Calculated properties

We ran PBEsol on magnesium orthosilicate [P-3m1, #164] and found that its lattice constant a is 5.940 Å, its lattice constant c is 4.792 Å, its density is 3.192 g/cm³ and its mean distance to the nearest neighbour is 1.774 Å. Measurements on Mg2SiO4 (forsterite, Pnma) find a density of 3.214 g/cm³ (298 K).
We ran r2SCAN on La$_2$Ir$_3$CuGa$_4$ [P-4m2, #115] (biaxially strained by +2% in the (110) plane) and found that its lattice constant a is 4.222 Å, its lattice constant c is 10.67 Å, its density is 10.46 g/cm³, its mean distance to the nearest neighbour is 2.648 Å, its shortest distance from La to its first shell of neighbours is 3.148 Å and its longest distance from La to its first shell of neighbours is 3.418 Å.